We ran r2SCAN+rVV10 on monoclinic Sc2HfTe4 (C2/m, monoclinic) and found that its stiffness coefficient c46 is 4.3 GPa. When triclinic Pd8BiSb2 (P-1, triclinic) is calculated with r2SCAN meta-GGA, the stiffness coefficient c24 is 4.5 GPa, the stiffness coefficient c25 is 2.4 GPa, the stiffness coefficient c26 is 2.3 GPa, the stiffness coefficient c34 is 2.7 GPa, the stiffness coefficient c35 is -9.1 GPa and the stiffness coefficient c36 is -5.4 GPa. When monoclinic CrSbSe3 (P21/m, monoclinic) is calculated with r2SCAN+rVV10, the stiffness coefficient c44 is 8.1 GPa, the stiffness coefficient c55 is 11.9 GPa, the stiffness coefficient c66 is 32.8 GPa, the stiffness coefficient c15 is -0.1 GPa, the stiffness coefficient c25 is 1.2 GPa and the stiffness coefficient c35 is 0.3 GPa. When monoclinic Ca3AuGe3 (C2/m, monoclinic) is calculated with r2SCAN meta-GGA, the stiffness coefficient c46 is 5.5 GPa. When triclinic CaGeO3 (P-1, triclinic) is calculated with r2SCAN meta-GGA, the stiffness coefficient c45 is 1.4 GPa, the stiffness coefficient c46 is -8.2 GPa and the stiffness coefficient c56 is -1.8 GPa. When rhombohedral InTi3Se6 (R-3, rhombohedral) is calculated with r2SCAN+rVV10, the stiffness coefficient c11 is 97.0 GPa, the stiffness coefficient c12 is 22.7 GPa, the stiffness coefficient c13 is 8.9 GPa, the stiffness coefficient c33 is 24.3 GPa, the stiffness coefficient c44 is 9.3 GPa and the stiffness coefficient c14 is -0.1 GPa. When monoclinic GaPSe2S2 (C2, monoclinic) is calculated with r2SCAN+rVV10, the stiffness coefficient c11 is 40.5 GPa, the stiffness coefficient c12 is 29.4 GPa, the stiffness coefficient c13 is 9.9 GPa, the stiffness coefficient c22 is 48.9 GPa, the stiffness coefficient c23 is 25.7 GPa and the stiffness coefficient c33 is 47.5 GPa. We ran r2SCAN+U on 8H-BaMnO3 (P63/mmc) and found that its stiffness coefficient c11 is 206 GPa, its stiffness coefficient c12 is 71.1 GPa, its stiffness coefficient c13 is 46.2 GPa, its stiffness coefficient c33 is 278 GPa and its stiffness coefficient c44 is 34.7 GPa. We ran r2SCAN meta-GGA on tetragonal Sc2RuIr (P4/mmm, tetragonal) and found that its stiffness coefficient c11 is 268 GPa, its stiffness coefficient c12 is 127 GPa, its stiffness coefficient c13 is 106 GPa, its stiffness coefficient c33 is 286 GPa, its stiffness coefficient c44 is 70.7 GPa and its stiffness coefficient c66 is 93.2 GPa. When Ag5OF5 (C2/m) is calculated with r2SCAN meta-GGA, the stiffness coefficient c46 is -0.2 GPa. We ran r2SCAN meta-GGA on rhombohedral Sr4RuO6 (R-3c, rhombohedral) and found that its stiffness coefficient c11 is 167 GPa, its stiffness coefficient c12 is 70.8 GPa, its stiffness coefficient c13 is 63.1 GPa, its stiffness coefficient c33 is 235 GPa, its stiffness coefficient c44 is 55.9 GPa and its stiffness coefficient c14 is 3.7 GPa. When rhombohedral SrBi2O3(TeO3) (R3, rhombohedral) is calculated with r2SCAN meta-GGA, the stiffness coefficient c15 is 9.7 GPa.